Calculated properties

LaYGaAl in #216 was studied in DFT (PBEsol), where its E_form equals -0.49 eV per atom.
Cd3HgSe2STe in #8 was studied in hybrid DFT (HSE06), where its crystal density equals 5.987 g/cm3, its mean NN distance equals 2.635 Å, its a-axis length equals 16.19 Å, its b-axis lattice constant equals 4.383 Å, its c-axis lattice parameter equals 7.570 Å and its angle between the a and c axes of the conventional cell equals 117.9 degrees.
Within DFT (r2SCAN), Li3Lu2ScTe6 in #162 is found to have a crystal density of 6.014 g/cm3, a mean NN distance of 2.985 Å, an a-axis length of 7.300 Å, a c-axis lattice parameter of 7.067 Å, a Lu–neighbour distance averaged over the 6 closest atoms of 3.014 Å and a Sc–neighbour distance averaged over the 6 closest atoms of 2.962 Å.
MoIrGeSi in #99 was studied in hybrid DFT (HSE06), where its lowest zone-center optical phonon frequency (negative if imaginary) equals 46.28 cm⁻¹.
Within DFT (r2SCAN), KIF2 in #194 (-3% equibiaxial strain in (10-10)) is found to have a calculated energy gap of 2.10 eV.
CrMo2Fe6Si3 in Immm was studied in DFT (PBEsol), where its crystal density equals 8.109 g/cm3, its mean NN distance equals 2.425 Å, its a-axis length equals 4.067 Å, its b-axis lattice constant equals 5.479 Å, its c-axis lattice parameter equals 12.19 Å and its Cr–neighbour distance averaged over the 8 closest atoms equals 2.426 Å.
TiZrSn2P2 in #99 was studied in hybrid DFT (HSE06), where its E_form equals -0.40 eV per atom.
Within PET-MAD-S 1.6 (machine-learned potential), Ba2SrCa in Cmm2 is found to have an E_form of 0.02 eV per atom.